First-principles data

Q: What does DFT-PBEsol give for a (110) film of Ti2HgSn (about 7 Å thick ({101} on the underlying tetragonal axes))?
A: The lattice parameter along the a axis is 5.103 Å, the unit-cell parameter b is 5.887 Å, the average nearest-neighbor distance ⟨dNN⟩ is 2.843 Å and the vertical distance between the top and bottom atoms is 5.475 Å.

Q: What does HSE06@PBE give for the (11-20) surface of CaHfO2F2 [R3m] (7.3 Å film)?
A: The ionization energy is 7.25 eV.

Q: What does PET-OMAD-S (machine-learned potential) give for the (110) surface of Ti2NbN3 [I4/mmm] (8.6 Å film)?
A: The surface formation energy is 1.10 J/m^2.

Task: estimate the DFT-PBE result for the (11-20) surface of AlZr [P-6m2, hexagonal] (10.8 Å film).
Answer: surface formation energy 1.25 J/m^2

Q: What does DFT-PBE give for Ir4Pd2ZnCuB4 [P1, triclinic]?
A: The V/N is 12.4 Å³ per atom.

Task: estimate the DFT-PBEsol result for the (001) surface of orthorhombic-I HfO2 [Pbca] (15.1 Å film).
Answer: surface formation energy 1.82 J/m^2

Task: estimate the DFT-PBEsol result for the (0001) surface of C40 TaSi2 (8.7 Å film).
Answer: average nearest-neighbor distance ⟨dNN⟩ 2.577 Å, film thickness measured between the outermost atomic centers 6.716 Å and shortest nearest-neighbor distance 2.527 Å

Q: What does DFT-PBE give for the (001) surface of NiB [Cmcm, orthorhombic] (4.5 Å film) (remark: doubtful: it includes the strain energy of another functional's geometry)?
A: The surface formation energy is 2.59 J/m^2.

Task: estimate the AM05 result for Sn2PbGe8Si3 [Cm] (remark: doubtful: it includes the strain energy of another functional's geometry).
Answer: energy relative to the composition-weighted average of Sn3Ge8Si3 and Pb3Ge8Si3 in their Cm forms 0.810 meV per atom

Q: What does PBE+D3(BJ) give for ordered Ta0.5Nb0.5PtS0.5Se3.5 [Pm, monoclinic]?
A: The density of states within about 0.4 eV of the Fermi energy is 0.391 states/eV per atom.

Q: What does DFT (LDA) give for the (001) surface of rock-salt HfC [Fm-3m, cubic] (11.6 Å film) (remark: doubtful: it includes the strain energy of another functional's geometry)?
A: The surface formation energy is 2.13 J/m^2.
When HfC (phase not stated) is measured, the mean surface energy is 2.13 J/m² (1723 K, multiphase equilibrium).

Q: What does DFT-PBEsol give for the (10-10) surface of delafossite CuInO2 [R-3m] (4.8 Å film)?
A: The surface formation energy is 1.46 J/m^2.

Task: estimate the PET-OMat-S (machine-learned potential) result for the (100) surface of CaIn [I4/mmm, tetragonal] (10.9 Å film).
Answer: surface formation energy 0.80 J/m^2

Q: What does vdW-DF-cx give for an oxygen-on-fluorine substitution in RhF3 [R-3c, rhombohedral] (16.7% O)?
A: The theoretical gap between the highest occupied and lowest unoccupied levels is 0.183 eV.

Task: estimate the DFT-PBE result for a fluorine-on-oxygen substitution in InLiO [P4/mmm, tetragonal] (1 in 8).
Answer: substitution energy -2.05 eV

Q: What does vdW-DF give for the (100) surface of ordered PtGe0.5Si0.5 [Pmma, orthorhombic] (9.8 Å film) (remark: doubtful: it includes the strain energy of another functional's geometry)?
A: The surface formation energy is 0.43 J/m^2.

Task: estimate the PET-OMAD-S (machine-learned potential) result for MoSi3C4 [P3m1, trigonal].
Answer: frequency of the lowest Γ-point optical mode (negative values denote imaginary frequencies) 102.2 cm^-1

Task: estimate the MACE-MPA-0 (machine-learned potential) result for Mg3LiAu2 [P-3m1, trigonal].
Answer: arithmetic mean of the Voigt and Reuss shear moduli 26.95 GPa, VRH Young's modulus 69.78 GPa, maximum phonon frequency at Γ (simulation cell) 328.7 cm^-1, energy relative to the composition-weighted average of MgAu and MgLi in their Pm-3m forms -109.7 meV per atom, Poisson's ratio (Voigt–Reuss–Hill average) 0.295 and longitudinal sound velocity vl (polycrystalline) 3.565 km s⁻¹

Task: estimate the DFT-PBE result for Ti2CoNiSi2 [Pmn21, orthorhombic] (remark: doubtful: the average over energy may be far from the value at the Fermi level itself, and can even change the other way).
Answer: density of states within about 0.4 eV of the Fermi energy 0.715 states/eV per atom

Task: estimate the r2SCAN+D3(BJ) result for a ruthenium-on-gallium substitution (site 2 of 4) in ordered In0.375Ga0.5Al0.125P [Pm, monoclinic] (1 in 8) (remark: doubtful: the moment doesn't fit the electron count, so bands are partly filled on this k-mesh).
Answer: M_tot per cell 0.778 Bohr magnetons and maximum local spin moment 0.318 Bohr magnetons

Task: estimate the DFT-HSE06 result for a 2D sheet of HfS2 [P63/mmc, hexagonal] (1 layer).
Answer: ionization energy 7.58 eV

Task: estimate the r2SCAN+D3(BJ) result for the (110) surface of Mg2Si [Fm-3m] (9.0 Å film).
Answer: theoretical electronic band gap 0.75 eV
When bulk Mg2Si (antifluorite, Fm-3m) is measured, the band gap is 0.77 eV (0 K).

Q: What does DFT-PBEsol give for a neutral titanium vacancy defect (site 1 of 2) in ordered Hf0.25Ti0.75O2 [C222, orthorhombic] (36-atom cell, from the pure elements)?
A: The energy of formation is 15.83 eV.

Q: What does DFT-PBEsol give for the (010) surface of PdAuSn8 [C222, orthorhombic] (17.4 Å film)?
A: The average nearest-neighbor distance ⟨dNN⟩ is 2.774 Å, the film thickness measured between the outermost atomic centers is 14.28 Å and the shortest nearest-neighbor distance is 2.727 Å.